First-principles data

At the DFT-PBEsol level, delafossite copper indium oxide (space group R-3m) ((10-10) in-plane biaxial strain of +1%) shows a perpendicular strain ε_⊥ along the (10-10) normal of -1.018 %.
According to DFT-PBEsol, cinnabar-type mercury selenide ((10-10) in-plane biaxial strain of +1.5%) (remark: doubtful) has a perpendicular strain ε_⊥ along the (10-10) normal of -1.459 %.
At the DFT-PBEsol level, MnS (manganese sulfide) (space group R-3m) ((10-10) in-plane biaxial strain of -1.5%) shows a perpendicular strain ε_⊥ along the (10-10) normal of 1.164 %.
According to DFT-PBE, CdMnAsCl (space group R3m) ((10-10) in-plane biaxial strain of -2%) (remark: not the ground state) has a perpendicular strain ε_⊥ along the (10-10) normal of 2.796 %.